DFT results

- Ca2CoZnC (space group P4/mmm): r²SCAN formation energy -0.07 eV per atom
- LiAgMgCl4 (space group Imma): r²SCAN formation energy -1.69 eV per atom
- La7RuCl12 (space group R-3): r2SCAN+rVV10 formation energy -2.30 eV per atom
- HfRhIr (space group P63/mmc): r²SCAN formation energy -0.84 eV per atom
- TiTa3Mn8 (space group P3m1): r²SCAN formation energy -0.10 eV per atom
- Zr3MnAl3Ge2 (space group P-62m): r²SCAN formation energy -0.60 eV per atom
- K2BaOsO5 (space group Immm): r²SCAN formation energy -1.89 eV per atom
- C12H15NO6 (space group P21): r2SCAN+rVV10 formation energy -0.31 eV per atom